Simulation summary

hexagonal ThCuSi (P6₃/mmc, #194), (10-13)-oriented surface | r2SCAN meta-GGA | surface formation energy: 1.62 J/m²
δ-vanadium(III) nitride | r²SCAN+rVV10 | maximum magnetic moment on an individual atom: 1.03 μB | magnetic polarization J: 0.00 T | magnitude of the spin polarisation of the Fermi-level density of states: 0.0 % | energy change from FM to the most stable non-FM ordering: -131 meV per magnetic atom
Pt2PdGa (P4/mmm), (111) surface | r2SCAN meta-GGA | surface formation energy: 1.41 J/m²
Sn incorporated in Si(001) at ε = −1% under As exposure with Δμ(As) = −0.1 eV | VASP (PBE) | E_surf: 0.399 J/m² | clearing potential Δμ_clear: -0.885 eV | average surface stress: 1.69 N/m | chemical-potential margin to the nearest phase boundary: 0.78 eV | segregation energy (E_segr): -0.527 eV
tetragonal bismuth oxytelluride (I4/mmm, #139) | HSE06 hybrid DFT | calculated E_g^dir: 1.66 eV
hexagonal Y₃PdAg₂In₃ (P-6, #174) | r2SCAN meta-GGA | volume: 22.7 Å3/atom
Ge:Zn ([Zn] = 10^18 cm⁻³) grown at 900 °C | VASP (PBEsol with hybrid band edges) | log₁₀ of the hole density in cm⁻³: 18.09 | acceptor energy level: 0.0197 eV | solute supersaturation Δμ: -0.573 eV
ZnTe grown at 950 °C (anion share 0.42) with As at a doping level of 10^18.35 cm⁻³ | Our DFT code (r²SCAN) | log₁₀ of the hole density in cm⁻³: 18.47 | base-10 logarithm of the equilibrium solubility in cm⁻³: 20.25 | solute supersaturation Δμ: -0.896 eV